MgCdZn2Te4 (R3m), neutral Te vacancy (next to 3 Mg and 1 Zn), 32-atom cell / HISS / calculated widest gap near the Fermi level 1.721 eV / calculated gap between filled and empty levels 1.721 eV